Simulation summary

Q: What does transition-state theory on RPBE with PBEsol's prefactor give for Rh/Rh(111), single adatom at an A-type step with alternating Rh and Ta edge atoms (remark: the same calculation in r2SCAN+rVV10 missed its lab check on barriers; the added element's arrangement is assumed)?
A: The rate per path of hopping on the terrace (25 °C) is 6.7e+08 s⁻¹, the rate per path of hopping on the terrace (100 °C) is 3.4e+09 s⁻¹, the rate per path of hopping on the terrace (250 °C) is 2.2e+10 s⁻¹ and the rate per path of hopping on the terrace (400 °C) is 6.1e+10 s⁻¹.

Task: estimate the transition-state theory on r2SCAN+rVV10 result for an Al monomer at a close-packed step on Mo(110) (remark: this method missed its lab check on barriers; the slab's magnetism may be an artefact).
Answer: rate per path of hopping on the terrace (25 °C) 8200 s⁻¹, rate per path of hopping on the terrace (100 °C) 460000 s⁻¹, rate per path of hopping on the terrace (250 °C) 4.6e+07 s⁻¹ and rate per path of hopping on the terrace (400 °C) 5.9e+08 s⁻¹

Task: estimate the transition-state theory on r2SCAN+rVV10 with PBEsol's prefactor result for a lone copper adatom at a B step on Cu(111) whose edge has ruthenium in every second site (remark: this method missed its lab check on barriers; the added element's arrangement is assumed; only a scale, as the barrier is under 3 kT).
Answer: rate per path of hopping on the terrace (25 °C) 2.7e+11 s⁻¹, rate per path of hopping on the terrace (100 °C) 3.9e+11 s⁻¹, rate per path of hopping on the terrace (250 °C) 6.2e+11 s⁻¹ and rate per path of hopping on the terrace (400 °C) 7.9e+11 s⁻¹

Q: What does transition-state theory on PBEsol give for a single Ru adatom at the triangular-microfacet B-type step edge of Ru(0001), Zn-substituted at every third edge site (remark: the same calculation in r2SCAN+rVV10 missed its lab check on barriers; functionals disagree on its spin; the added element's arrangement is assumed)?
A: The rate per path of hopping on the terrace (25 °C) is 0.033 s⁻¹, the rate per path of hopping on the terrace (100 °C) is 22 s⁻¹, the rate per path of hopping on the terrace (250 °C) is 35000 s⁻¹ and the rate per path of hopping on the terrace (400 °C) is 2.1e+06 s⁻¹.

Task: estimate the transition-state theory on RPBE result for the Cu monomer at an A step (square microfacet) on Co(0001) (remark: the same calculation in r2SCAN+rVV10 missed its lab check on barriers; only a scale, as the barrier is under 3 kT).
Answer: rate per path of hopping on the terrace (25 °C) 1.2e+11 s⁻¹, rate per path of hopping on the terrace (100 °C) 2e+11 s⁻¹, rate per path of hopping on the terrace (250 °C) 3.6e+11 s⁻¹ and rate per path of hopping on the terrace (400 °C) 5.1e+11 s⁻¹

Task: estimate the transition-state theory on r2SCAN+rVV10 result for Ir/Ir(111), single adatom at an A-type step with alternating Ir and Ti edge atoms (remark: this method missed its lab check on barriers; the added element's arrangement is assumed).
Answer: rate per path of hopping on the terrace (25 °C) 36000 s⁻¹, rate per path of hopping on the terrace (100 °C) 1.4e+06 s⁻¹, rate per path of hopping on the terrace (250 °C) 8.4e+07 s⁻¹ and rate per path of hopping on the terrace (400 °C) 8.3e+08 s⁻¹

Q: What does transition-state theory on PBEsol with r2SCAN+rVV10's prefactor give for a W monomer at a close-packed step on Ag(100) (remark: the same calculation in r2SCAN+rVV10 missed its lab check on barriers; the adatom is metastable, as it's lower once it enters or rearranges the surface; the prefactor is assumed, and may be tenfold off)?
A: The rate per path of hopping on the terrace (25 °C) is 350000 s⁻¹, the rate per path of hopping on the terrace (100 °C) is 8.2e+06 s⁻¹, the rate per path of hopping on the terrace (250 °C) is 2.9e+08 s⁻¹ and the rate per path of hopping on the terrace (400 °C) is 2.1e+09 s⁻¹.